MgMnGe2O6 (R3), start: HSE06 | spin-polarised G₀W₀@HSE06 | separation between the conduction band edge and the lowest unoccupied d level in G₀W₀ starting from HSE06 2.26 eV